DFT results

1. gas-phase reaction e + Sn(NH$_{2}$)$_{4}$ → NH$_{2}$⁺ + Sn(NH$_{2}$)$_{3}$ + 2e: CCSD(T)//ωB97X-D3(BJ) (remark: not checked against measurements) thermochemical threshold at 0 K 14.33 eV
2. dissociative electron ionisation of an isolated S$_{2}$F$_{2}$ molecule giving neutral SSF, F⁺ and 2 outgoing electrons, parent molecule: disulfur difluoride: B2GP-PLYP-D3(BJ)//ωB97X-D3(BJ) (remark: not checked against measurements) thermochemical threshold at 0 K 20.40 eV
3. gas-phase dissociative ionization e⁻ + Ir(MeCp)(CO) → Ir(CO)⁺ + MeCp + 2 e⁻: ωB97M-V//ωB97X-D3(BJ) (remark: not checked against measurements; a ground state's spin is unsure) thermochemical threshold at 0 K 11.57 eV
4. gas-phase ion-pair formation e⁻ + AsMe3 → AsMe2⁺ + CH3⁻ + e⁻: r2SCAN-D4//ωB97X-D3(BJ) (remark: not checked against measurements) thermochemical threshold at 0 K 10.60 eV
5. loss of O⁻ from PO$_{2}$(OH) on gas-phase electron attachment to leave neutral PO(OH): B2GP-PLYP-D3(BJ)//ωB97X-D3(BJ) (remark: not checked against measurements) thermochemical threshold at 0 K 3.51 eV
6. gas-phase ion-pair formation e⁻ + AlMe2(NMe2) → AlMe2⁺ + NMe2⁻ + e⁻: r2SCAN-D4//ωB97X-D3(BJ) (remark: not checked against measurements) thermochemical threshold at 0 K 9.64 eV
7. the gas-phase dissociative electron attachment e⁻ + AlMe3(NMe3) → AlMe2(NMe3)⁻ + CH3: PBE0-D3(BJ)//ωB97X-D3(BJ) (remark: not checked against measurements) thermochemical threshold at 0 K 3.48 eV
8. the gas-phase dissociative ionization e⁻ + Hf(NMe2)3(OiPr) → Hf(NMe2)2(OiPr) + NMe2⁺ + 2 e⁻: ωB97M-V//ωB97X-D3(BJ) (remark: not checked against measurements; a ground state's spin is unsure; the ion is taken intact, though it has a lower isomer) thermochemical threshold at 0 K 12.93 eV
9. I⁻ formation from gaseous InF$_{2}$I by electron-induced ion-pair dissociation, leaving InF$_{2}$⁺: B2GP-PLYP-D3(BJ)//ωB97X-D3(BJ) (remark: not checked against measurements) thermochemical threshold at 0 K 8.76 eV
10. gas-phase dissociative electron attachment e⁻ + IrCp(PF3) → IrCp⁻ + PF3: B2GP-PLYP-D3(BJ)//ωB97X-D3(BJ) (remark: not checked against measurements; a ground state's spin is unsure) thermochemical threshold at 0 K 1.89 eV
11. gas-phase electron–SnClBr$_{3}$ collision process yielding the SnClBr$_{2}$⁺ fragment ion, a neutral Br atom and 2 free electrons: B2GP-PLYP-D3(BJ)//ωB97X-D3(BJ) (remark: not checked against measurements) thermochemical threshold at 0 K 11.32 eV
12. gas-phase dissociative ionization e⁻ + BH2(NEtMe) → BH2⁺ + NEtMe + 2 e⁻: PBE0-D3(BJ)//ωB97X-D3(BJ) (remark: not checked against measurements) thermochemical threshold at 0 K 13.90 eV